Simulation summary

We ran TM on the (010) surface of AlBN2 in Pc (11.3 Å film) (remark: doubtful: it includes the strain energy of another functional's geometry) and found that its specific surface energy is 2.47 J m-2.
When a (001)-oriented V₄SiSe₈ surface in F4̄3m (10.0 Å thick) is calculated with DFT (r2SCAN) (remark: doubtful: the cells may be in different spin or electronic states, so their differences needn't come from the stated change), the specific surface energy is 0.09 J m-2.
We ran PET-OMat-S (machine-learned potential) on a (010)-oriented Co₂Hf₃Ge₄ surface in C2/m (6.0 Å thick) and found that its specific surface energy is 1.47 J m-2.
When a (010)-oriented In₂MnZr₂S₆ surface in C2/m (16.3 Å thick) is calculated with hybrid DFT (HSE06) (remark: not the ground state), the specific surface energy is 0.74 J m-2.